Calculated properties

Compound & Symmetry & Functional & Heat of formation [eV atom⁻¹] \\
\hline
LiMgBO3 & C2/c & r2SCAN & -2.7 \\
B2 HgLa & - & r2SCAN & -0.6 \\